Compound	Symmetry	Theory	Result
BaSrCa2Se4	P2/m	r²SCAN+rVV10	m*h (10° off [101]) 0.64 mₑ; hole mass along the b-axis 0.82 mₑ; m*h (10° off [10−1]) 0.97 mₑ
Cs2VCl6	I4/mmm	r²SCAN+U+rVV10	me* (∥ ab) 2.5 mₑ; electron effective mass along the c axis 6.7 mₑ